Within HSE06 ΔSCF on r2SCAN+rVV10 geometries, a C atom (in C5H7CuO2; bonded to 3 H and C; one of 2 alike) of the adsorbed product of the step O-H* + Cu(acac)2 → O-Cu(acac)* + Hacac on low-cristobalite SiO2 (101) facet terminated by single silanols at 4.9/nm² (coverage 0.61 × 10¹⁴ cm⁻²) (remark: not checked against measurements; the product may have lower forms) is found to have a core-level C 1s binding-energy shift (relative to C bonded to 4 H in gaseous CH4) of 0.09 eV.

A C atom (bonded to 3 H and C; one of 2 alike) of intact adsorbed acetylacetone (enol) on bare Cu(111) (coverage 1.14 per nm²) was studied in PBEsol ΔSCF on r2SCAN+rVV10 geometries (remark: not checked against measurements), where its core-level C 1s binding-energy shift (relative to C bonded to 3 H and C in gaseous Hacac, a mean over 2 such atoms, after adding the adsorbate-free surface's work function) equals -1.26 eV.

A C atom (in C8H12Pt; bonded to H and 2 C, and to Si of the surface) of reacted Pt(MeCp)Me3 (split into C9H15Pt (on N and Si) and H (on N)) on clean β-Si3N4(0001) slab (coverage 0.67 × 10¹⁴ cm⁻²) was studied in HSE06 ΔSCF on r2SCAN+rVV10 geometries (remark: not checked against measurements; the surface is metastable, as it has a lower form; other products may be lower), where its core-level C 1s binding-energy shift (relative to C bonded to H, 2 C and Pt in gaseous Pt(MeCp)Me3, a mean over 2 such atoms) equals -0.42 eV.

A C atom (bonded to H and 2 C; one of 5 alike) of intact adsorbed aniline on adsorbate-free (100) surface of Si0.5Ge0.5 with p(2×2)-ordered tilted dimers (coverage 0.82 × 10¹⁴ cm⁻²) was studied in HSE06 ΔSCF on r2SCAN+rVV10 geometries (remark: not checked against measurements; one random arrangement of the alloy; less sure, as electrons probably drifted into a level that the hole pulls down), where its core-level C 1s binding-energy shift (relative to C bonded to H and 2 C in gaseous aniline, a mean over 5 such atoms) equals 0.16 eV.

Within HSE06 ΔSCF on r2SCAN+rVV10 geometries, a C atom (bonded to 3 H and N; C-N 1.46 Å) of intact adsorbed Hf(NMe2)4 on bare, unpassivated (-111) surface of the monoclinic polymorph of ZrO2 (coverage 0.75 × 10¹⁴ cm⁻²) (remark: not checked against measurements) is found to have a core-level C 1s binding-energy shift (relative to C bonded to 3 H and N in gaseous Hf(NMe2)4, a mean over 8 such atoms) of -0.22 eV.

A C atom (in C10H14InO4; bonded to 3 H and C; one of 4 alike) of the adsorbed product of the step O-H* + In(acac)3 → O-In(acac)2* + Hacac on hydroxyl-covered wurtzite-type ZnO(0001) bearing 5.6 bridge-bonded OH groups per square nanometer (coverage 0.92 × 10¹⁴ cm⁻²) was studied in r2SCAN ΔSCF on r2SCAN+rVV10 geometries (remark: not checked against measurements; the slab has an unscreened polarization field; the product may have lower forms), where its core-level C 1s binding-energy shift (relative to C bonded to 3 H and C in gaseous In(acac)3) equals -1.39 eV, its initial-state part of the C 1s shift (relative to C bonded to 3 H and C in gaseous In(acac)3) equals -0.55 eV and its final-state (screening) part of the C 1s shift (relative to C bonded to 3 H and C in gaseous In(acac)3) equals -0.84 eV.

Within HSE06 ΔSCF on r2SCAN+rVV10 geometries, a C atom (in CH2; bonded to 2 H, and to 2 Si of the surface) of reacted CH2 (inserted into a surface Si-Si bond) on dimerized Si(100) (2×1) fully covered by OH/H pairs, one per dimer, with the OH groups in line along one side of the row (coverage 0.85 × 10¹⁴ cm⁻²) (remark: not checked against measurements; the surface is metastable, as it has a lower form; other products may be lower) is found to have a core-level C 1s binding-energy shift (relative to C bonded to 4 H in gaseous CH4) of -2.71 eV.

As on Si's site next to F on C's site in 4H-SiC [P63mc] (4H polytype, charge +2, on the C site with 4 Si at 1.89 Å and the Si site with 4 C at 1.89 to 1.90 Å, atom: C with 3 Si at 1.88 to 1.89 Å and 1 As at 1.98 Å, 2.0 Å from the defect) was studied in HSE06 ΔSCF on r2SCAN geometries (remark: such values missed their lab check), where its core-level C 1s binding-energy shift (relative to the same site in the perfect crystal) equals 1.01 eV and its core-level C 1s binding-energy shift (relative to the mean over C's sites in the perfect crystal) equals 0.99 eV.